Calculated properties

Au13Cu3 intermetallic [Amm2, No. 38], neutral vacant gold site (site 6 of 7), calculated in a cell of 32 atoms; DFT (r2SCAN); electronic density of states near the Fermi level (within about 0.4 eV): 0.270 states/eV per atom
Mg3La4Ag intermetallic [P4/mmm, No. 123]; optPBE-vdW; electronic density of states near the Fermi level (within about 0.4 eV): 1.080 states/eV per atom
Co3Cu2Al8 intermetallic [Cmmm, No. 65]; DFT-PBEsol; electronic density of states near the Fermi level (within about 0.4 eV): 0.384 states/eV per atom
VNi7 intermetallic [Amm2, No. 38]; DFT-PBEsol; electronic density of states near the Fermi level (within about 0.4 eV): 1.587 states/eV per atom